Simulation summary

rev-vdW-DF2 run on the reaction SiCl2N(CH3)2* → N(CH3)2* + SiCl2* on Si-terminated Mo5Si3(110) finished: N-Si distance in the transition state (breaking bond) = 2.84 Å, magnitude of the transition state's imaginary frequency (rigid slab) = 156 cm-1, net Bader charge on the adsorbate in the transition state = -0.80 e, zero-point correction to the forward barrier = -0.07 eV
rev-vdW-DF2 run on SiCl3N(CH3)2* dissociation into N(CH3)2* and SiCl3* on the Co/Si-terminated CoSi2(110) surface (remark: DFT didn't follow the whole path) finished: N-Si distance in the transition state (breaking bond) = 1.77 Å, magnitude of the transition state's imaginary frequency (rigid slab) = 131 cm-1, net Bader charge on the adsorbate in the transition state = -0.12 e, zero-point correction to the forward barrier = -0.02 eV